First-principles data

[RPBE//rev-vdW-DF2] reaction W(C6H6)2* + O* → W(C6H6)* + cyclo[CH(O)CHCHCHCHCH]* on W(110) (remark: this method puts whole depositions too far uphill; an adsorbate's ring lies on the surface, and has nearly left its metal): energy change of the surface reaction, each species adsorbed on its own = -1.49 eV
[r2SCAN + T-matrix and Boltzmann transport] beta-Si3N4 [P63/m], Al on Si's site, neutral, 1 unpaired electron, 1e20 defects/cm³ (remark: this method missed its lab check; leaves out scattering by the defect's spin or reorientation; this method makes the pure crystal's conductivity far too high; sensitive to a small gap between the defect's levels): average phonon-defect scattering rate at 2 THz = 0.64 ns⁻¹, average phonon-defect scattering rate at 3 THz = 6.6 ns⁻¹, average phonon-defect scattering rate at 4 THz = 9.9 ns⁻¹, average phonon-defect scattering rate at 6 THz = 64 ns⁻¹, average phonon-defect scattering rate at 8 THz = 120 ns⁻¹, average phonon-defect scattering rate at 12 THz = 100 ns⁻¹
[HSE06 on r2SCAN geometries] amorphous In-Ga oxide (In:Ga = 1:5), Ga atom (bonded to 4 O; 3.88 Å from the defect) at an O vacancy (charge +2; the missing O was bonded to 3 Ga; nearest metals Ga at 2.1 Å, Ga at 2.3 Å, Ga at 2.7 Å, Ga at 2.7 Å and Ga at 3.8 Å) (remark: such values missed their lab check; a learned potential made the glass): quadrupole interaction constant C_Q of the ⁷¹Ga nucleus = 18.2 MHz
[transition-state theory on r2SCAN+rVV10] regular-density glassy SiO2 (structure created by bond switching), one Cl2 molecule, at one cell's bottleneck, in a ring of 7 Si and 7 O atoms, centred 2.54 Å from the nearest atom of the undisturbed glass, closest contact Cl to O 2.61 Å (remark: not checked against measurements; the glass is a bond-switching model; may hold only below about 10^4 Pa; uncertain by an order of magnitude or more; a real film may be far more permeable): cell-specific log10 permeability (mol/(m s Pa), dilute gas, T = 25 °C) = -38.8
[r2SCAN+rVV10] non-crystalline Nb2O5, reaction Nb-O + H2 → Nb-H + H-O of one molecule with one Nb-O bond, one typical bond, r = 1.86 Å, θ(Nb–O–Nb) = 145°, nearest neighbors of attacked Nb: 6 O, of leaving O: 2 Nb (remark: barely checked against measurements; a learned potential made the glass; other bonds change too; probably about 0.2 eV too low, to judge by coupled cluster on molecules; the search is unsure in glasses with a metal; reducing the cations instead may be far more favourable; the attacked bond doesn't fully break): saddle-point energy (isolated molecule + pristine glass taken as zero) = 1.56 eV, reaction barrier measured from the molecule's most stable state beside the bond = 1.48 eV
[HSE06 on r2SCAN geometries] amorphous oxide of Ga and Zn in the atomic ratio 2:1, O atom (bonded to 3 Ga at 1.84 to 1.97 Å), melt-quench model no. 4, without defects (remark: such values missed their lab check; a learned potential made the glass): NQCC C_Q for ¹⁷O = 4.83 MHz
[rev-vdW-DF2] bare (110)-oriented Mo, band of the C-H stretch of CH bonded to two C and two Mo (4 modes per cell) at the reacting site after the step RuCp2 → Ru(C5H5)* + C5H5*, simulation cell of 1.1 nm² (remark: such values missed their lab check in r2SCAN+rVV10; the product may have lower forms): harmonic vibrational frequency (intensity-weighted average) = 3048 cm^-1
[one-shot HSE06 on r2SCAN+rVV10 orbitals and geometries] free-standing (-111) slab of monoclinic (P21/c) Hf0.5Zr0.5O2 with 6 cation layers, plane-by-plane Hf–Zr alternation, no passivation, Mg_Hf ×1 and V_O ×1 per 44 Å², dopants in the outermost cation plane (remark: not checked against measurements; the k-mesh can miss a band edge): dopant-side surface ionization potential = 7.32 eV, ionization energy at the surface far from the dopants = 7.58 eV, electron affinity E_ea of the film face nearer the dopant atoms = 2.17 eV, electron affinity χ on the far side of the film = 2.43 eV, computed E_gap (counting any surface states) = 5.15 eV